Task: estimate the harmonic transition-state theory on r²SCAN+rVV10//rev-vdW-DF2 result for CH3C(C)CHC(CH3)CHO* + O* → CH3C(C)CC(CH3)CHO* + OH* on Ru(10-11) (remark: the same calculation in rev-vdW-DF2 missed its lab check on barriers).
Answer: base-10 logarithm of the per-site forward rate constant in s⁻¹ at 200 °C and unit coverages -6.5, base-10 logarithm of the per-site forward rate constant in s⁻¹ at 300 °C and unit coverages -2.8, base-10 logarithm of the per-site forward rate constant in s⁻¹ at 400 °C and unit coverages -0.2 and log10 of the site-normalized backward rate constant in s⁻¹ at unit coverages, 300 °C -1.6

Q: What does harmonic transition-state theory on RPBE//rev-vdW-DF2 give for CH2* + O* → CH* + OH* on Mo(110)?
A: The base-10 logarithm of the per-site forward rate constant in s⁻¹ at 200 °C and unit coverages is 1.0, the base-10 logarithm of the per-site forward rate constant in s⁻¹ at 300 °C and unit coverages is 3.0, the base-10 logarithm of the per-site forward rate constant in s⁻¹ at 400 °C and unit coverages is 4.4 and the log10 of the site-normalized backward rate constant in s⁻¹ at unit coverages, 300 °C is 7.0.